Simulation summary

At the r2SCAN meta-GGA level, rock salt MgSe shows a unit cell dimension a of 5.472 Å. Experiment gives it a = 5.451 Å (NaCl type).